First-principles data

* ordered MgSe<sub>0.5</sub>Te<sub>0.5</sub> in P3m1, No. 156, +2.25% shear strain between [0001] and [1-100]: PET-MAD-S 1.6 (machine-learned potential) E<sub>strain</sub> 0.516 meV per atom, τ 0.255 GPa
* cubic perovskite CsCaBr<sub>3</sub>, +0.5% uniaxial strain along [001]: AM05 E<sub>strain</sub> 0.106 meV per atom, tension-positive uniaxial stress 0.194 GPa